First-principles data

We ran r2SCAN on TiTaMn4 in F-43m (remark: metallic, and in good metals electrons carry most of the heat) and found that its B/G is 1.38, its longitudinal wave velocity is 5.30 km/s, its speed of sound (transverse waves) is 3.22 km/s, its average elastic wave velocity v_m is 3.55 km/s, its T_D is 444 K and its glass limit of κ_lat is 1.1 W/(m K).
When TaSiAs in P4/nmm is calculated with r2SCAN, the average interband ε₂ between 800 and 2500 nm is 17.
We ran r²SCAN+rVV10 shifted to the HSE06 gap on triclinic C21H40N8O11 in P1 and found that its direct absorption edge (α = 1 μm⁻¹) is 5.95 eV, its theoretical optical absorption onset relative to E_g is 0.01 eV, its direct absorption edge (α = 10 μm⁻¹) is 6.00 eV, its linear absorption coefficient (direct transitions, 589 nm) is 0.00 per μm and its photovoltaic efficiency limit of a 0.5 μm film from direct optical transitions is 0.0 %.
When triclinic C12H10N6 in P-1 is calculated with r²SCAN+rVV10, the electron band mass is 2.20 mₑ.
When tetragonal Sn2Ag2Ba in P4/nmm is calculated with r2SCAN, the average Bader charge of Ba is 1.29 e, the average Bader charge of Ag is -0.50 e and the average Bader charge of Sn is -0.15 e.
When hexagonal Al3CrSc3Si2 in P-62m is calculated with r2SCAN, the V_zz(Si) is -1.71 ×10²¹ V/m² and the electric field gradient asymmetry η at the silicon nucleus is 0.05.
When hexagonal Ga3IrSc2 in P63/mmc is calculated with r2SCAN, the C11 is 223 GPa, the C12 is 70.2 GPa, the C13 is 86.8 GPa, the C33 is 276 GPa and the C44 is 114 GPa.
We ran r2SCAN on tetragonal Sn4InAu3Ba2 in P-4m2 and found that its electron occupation of the 5p subshell per indium atom is 2.2, its mean energy of the filled indium 5p states measured from the Fermi level is -3.80 eV, its electron occupation of the 5s subshell per tin atom is 1.6, its mean energy of the filled tin 5s states measured from the Fermi level is -7.30 eV, its electron occupation of the 5p subshell per tin atom is 3.1 and its mean energy of the filled tin 5p states measured from the Fermi level is -2.84 eV.